DFT results

We ran r²SCAN on TiIn2Sn (Cmce) and found that its average volume per atom is 25.5 A^3/atom.

We ran r²SCAN on BaCa2O3 (P-3m1, no. 164) and found that its formation energy from the elements is -2.98 eV atom⁻¹.

When BaAu2NbS4 (P-1, no. 2) is calculated with r²SCAN, the volumetric mass density is 6.01 g/cc, the decomposition energy (negative if stable) is 112 meV per atom and the cohesive energy per atom is 4.43 eV atom⁻¹.

When MgGeO2(OH)2 (P21) is calculated with r²SCAN+rVV10, the magnetic moment per atom is 0.00 μB/atom.

We ran the RPA on formation and cohesion (on r²SCAN's orbitals) on Cu2AtI (I-42d, no. 122) and found that its energy of formation from the elements within the RPA is -0.23 eV atom⁻¹ and its RPA atomization energy per atom is 2.47 eV atom⁻¹.

When Ti4Mn3Al (P4/mmm) (double counting: fixed, bands: pbesol, kelvin: 600) is calculated with PBEsol+DMFT at 600 K with a fixed double counting, paramagnetic, the theoretical paramagnetic-phase band gap from dynamical mean-field theory is 0.0 eV, the DMFT mass enhancement is 1.58, the linear specific-heat coefficient γ (DMFT, per f.u.) is 26.3 mJ/(mol K²), the largest screened local moment along one axis from paramagnetic DMFT is 1.16 Bohr magnetons and the largest single-axis instantaneous local moment from dynamical mean-field theory is 2.29 Bohr magnetons.

When LaGeNbSe5 (P1, no. 1) is calculated with r²SCAN+rVV10, the average volume per atom is 25.7 A^3/atom.

When W2Mn (P4/nmm, no. 129) is calculated with r²SCAN, the theoretical energy band gap is 0.00 eV.

We ran HSE06 on GeTcO4 (P2_1/c, no. 14) and found that its theoretical energy band gap is 2.54 eV.

When Th3IrH4O4 (Amm2, no. 38) is calculated with r²SCAN+rVV10, the formation energy from the elements is -2.36 eV atom⁻¹.

We ran r²SCAN on a (01-12)-oriented PaSc3OsPt3Sb4 surface (R3m, no. 160) and found that its surface formation energy is 1.24 J/m².

When PtIn2GeS5 (P-1, no. 2) is calculated with r²SCAN+rVV10, the average volume per atom is 20.9 A^3/atom.

We ran r²SCAN on Ti4CoIr (I4_1md, no. 109) and found that its magnetic moment per atom is 0.00 μB/atom.

When SrInAlO4 (P2_12_12_1, no. 19) is calculated with r²SCAN+rVV10, the magnetic moment per atom is 0.00 μB/atom.

We ran r²SCAN+rVV10 on a (121)-oriented Li3GaBi2 surface (Ibam, no. 72) and found that its surface formation energy is 0.37 J/m².

When AgCo2O4 (C2/m, no. 12) is calculated with HSE06 (remark: the magnetic order is undecided), the maximum magnetic moment on an individual atom is 0.58 Bohr magnetons, the spontaneous magnetization is 0.17 T and the energy by which FM order is favored over the best competing order is 0.0 meV per magnetic atom.

We ran r²SCAN on Co4RhPt (C2, no. 5) and found that its formation energy from the elements is -0.03 eV atom⁻¹.

When AgF2 (I2_12_12_1, no. 24) is calculated with r²SCAN, the largest altermagnetic band splitting is 0.25 eV, the average altermagnetic (AM) splitting of opposite-spin bands is 0.078 eV and the E(lowest non-altermagnetic order) − E(lowest altermagnetic order) is 4.2 meV per magnetic atom.

When WFe3C (P4/mmm, no. 123) is calculated with r²SCAN with spin-orbit coupling in second variation, the orbital moment mL of the most magnetic atom calculated with r²SCAN is 0.059 Bohr magnetons.

We ran r²SCAN+rVV10 on MnAuNbS4 (I222, no. 23) and found that its volumetric mass density is 4.70 g/cc, its decomposition energy (negative if stable) is 184 meV per atom and its cohesive energy per atom is 4.47 eV atom⁻¹.

We ran r²SCAN on Sr2ZnGeS5 (P21/c) and found that its volumetric mass density is 3.63 g/cc, its decomposition energy (negative if stable) is 33 meV per atom and its cohesive energy per atom is 4.09 eV atom⁻¹.

When FeWO3F3 (R3, no. 146) is calculated with r²SCAN+U+rVV10, the average volume per atom is 12.7 A^3/atom.

When RhVS3 (R3c) is calculated with r²SCAN+rVV10, the maximum magnetic moment on an individual atom is 1.61 Bohr magnetons, the spontaneous magnetization is 0.28 T, the magnitude of the spin polarization at the Fermi level is 100 % and the energy by which FM order is favored over the best competing order is 15 meV per magnetic atom.

When LiSnPS (Pca21) is calculated with G₀W₀@r²SCAN, before the exciton, the theoretical Eg (G0W0, no excitonic correction) is 3.02 eV.

When CoRhGe (Cmcm) is calculated with r²SCAN, the average volume per atom is 13.1 A^3/atom.

When La2Mo2O9 (P1, no. 1) is calculated with HSE06, the theoretical minimum direct energy gap is 4.15 eV.

We ran r²SCAN on V2CuSn (P4mm, no. 99) and found that its theoretical energy band gap is 0.00 eV.

We ran r²SCAN+U on CuCoB2O5 (P21/c) and found that its theoretical minimum direct energy gap is 1.63 eV.

When GaNbMoO7 (P3m1, no. 156) is calculated with r²SCAN+rVV10, the formation energy from the elements is -2.20 eV atom⁻¹.

We ran r²SCAN+rVV10 on In2SnO2 (P3m1, no. 156) and found that its volumetric mass density is 6.95 g/cc, its decomposition energy (negative if stable) is 90 meV per atom, its cohesive energy per atom is 4.07 eV atom⁻¹ and its density of states at the Fermi level is 0.20 per eV per atom.

We ran PBEsol on BaNiN (P4_2/mmc, no. 131) and found that its magnetic moment per atom is 0.00 μB/atom.

We ran r²SCAN+U on FeVO3 (P-1, no. 2) and found that its average volume per atom is 11.1 A^3/atom.